First-principles data

Compound  System  Theory  Remark  Result
amorphous SiO2 after drying, with exposed, strained Si and a free OH coverage of 1.4 per nm²  reaction GeCl4 → GeCl3* + Cl*, 1.45 nm² cell, gas at 10 Pa  transition-state theory on optB88-vdW//r²SCAN+rVV10  r2SCAN+rVV10 missed its lab check on sticking probabilities; one patch of a glass that a learned potential made; the slab has a lower form; with estimated vibrations  log10[k(250 °C)/s⁻¹] for the adsorbed precursor state reacting 6.0
amorphous Si3N4, surface groups: 4.3 NH2/nm² + 4.3 NH/nm²  reaction [CH3O3S]* + MoCl5 → Cl* + [CH3O3S]MoCl4 at a full inhibitor layer of methanesulfonic acid (bound by MeSO3H + NH2* → CH3SO3* + NH3; 3.4 per nm²), less one molecule per cell,, 1.16 nm² cell, gas at 10 Pa  transition-state theory on HSE06-D3(BJ)//r²SCAN+rVV10  not checked against measurements; from a constrained structure, not a true saddle; its edge-sharing tetrahedra may be unusually reactive; one patch of a glass that a learned potential made; the slab has a lower form; with estimated vibrations  log10[k(400 °C)/s⁻¹] for the adsorbed precursor state reacting -10.2